Computed values

| compound | space group | case | method | cell volume per atom [Å^3/atom] |
|---|---|---|---|---|
| Zn3Hg2S2Te3 | Imm2, No. 44 | -1% [100] uniaxial strain | r2SCAN | 27.1 |
| TaTi5Sb2 | P-4m2, No. 115 | - | r2SCAN | 17.7 |